r²SCAN gives volume diffusion of copper in iridium (remark: this method missed its lab check) a migration energy of the Cu–vacancy pair on Ir sites of 2.36 eV.